Computed values

Compound, Symmetry, Theory, Remark, Result
Pm-3m FeCo (110)/P-6m2 MoP (0001) stack, -, r2SCAN+rVV10, -, work of separation (WoS) 4.92 J m⁻²; shortest distance across the interface 2.42 Å; work function difference (FeCo minus MoP) 0.792 eV
amorphous SiO2/HfO2 with an oxide layer of 75% Gd and 25% P, -, r2SCAN, a learned potential made the glass, ΔV_T -0.427 V; thickness added by the inserted layer 2.97 Å; energy per cation relative to the crystalline oxide -0.466 eV
R-3 MgPSe3 (0001)/Fd-3m Ge (111) junction, -, r2SCAN+rVV10 with HSE06 band edges, -, barrier height for holes going from MgPSe3 to Ge -1.73 eV; barrier height for electrons going from Ge to MgPSe3 0.603 eV
YOBr/PtSeS heterobilayer, -, HSE06 with r2SCAN's spin-orbit shift, -, computed E_g(PtSeS) 2.11 eV; computed E_g(YOBr) 5.89 eV
Fm-3m Au (110)/P4_2/mbc SeO2 (100) stack, -, r2SCAN+rVV10, this method failed a lab check: work of separation, work of separation (WoS) 0.517 J m⁻²
Hf2TcIn, P4/mmm, r2SCAN, -, net magnetic moment μ 0.0 Bohr magnetons per atom
Fm-3m ZrO2 (111)/P-6m2 InSe (0001) stack, -, r2SCAN+rVV10, -, work of separation (WoS) 0.262 J m⁻²; shortest distance across the interface 3.22 Å; dipole-induced potential shift at the interface 0.00834 eV
P-3m1 CaCd2As2(0001) on P63/mmc MoSe2(0001), -, r2SCAN+rVV10 with HSE06 band edges, -, barrier height for holes going from CaCd2As2 to MoSe2 1.09 eV; barrier height for electrons going from MoSe2 to CaCd2As2 0.593 eV
"Fm-3m Au (111)/C2/c BiO2 (111) stack, lattice match 2", -, r2SCAN+rVV10, -, shortest distance across the interface 2.13 Å; dipole-induced potential shift at the interface -0.974 eV
TiO2-ended SrTiO3 (001)/In (101) interface, -, r2SCAN+rVV10, this method failed a lab check: a work of adhesion's change between two substrates, interfacial cleavage energy 0.700 J m⁻²; work of adhesion W_ad (at most 2γ_metal) 0.701 J m⁻²; contact angle θ 69.1 °
I4/mmm Ba2ZrO4 (001)/F-43m NbRuSb (110) junction, -, r2SCAN+rVV10 with HSE06 band edges, -, barrier height for holes going from Ba2ZrO4 to NbRuSb -3.87 eV; barrier height for electrons going from NbRuSb to Ba2ZrO4 -0.255 eV
Fm-3m BaTe (100)/P-42_1m BaTe3 (001) junction, -, r2SCAN+rVV10 with HSE06 band edges, -, barrier height for holes going from BaTe to BaTe3 0.700 eV; barrier height for electrons going from BaTe3 to BaTe 1.36 eV
LaSi2/BP (001) metal-semiconductor junction, -, r2SCAN, -, interfacial energy 0.188 J m⁻²
P-3m1 NiTe2 (0001)/Im-3m W (111) stack, -, r2SCAN+rVV10, -, work of separation (WoS) 2.39 J m⁻²; shortest distance across the interface 2.63 Å; work function difference (NiTe2 minus W) 0.431 eV
"junction between Al0.625In0.375P and MgSe0.3125S0.6875, strained to GaAs (110)", -, HSE06 with spin–orbit coupling, this method failed a lab check: barrier for electrons, barrier height for electrons going from Al0.625In0.375P to MgSe0.3125S0.6875 0.297 eV
Fm-3m PbSe(111) on P63/mmc MoSe2(0001), -, r2SCAN+rVV10, -, work of separation (WoS) 0.271 J m⁻²; shortest distance across the interface 3.33 Å; dipole-induced potential shift at the interface -0.168 eV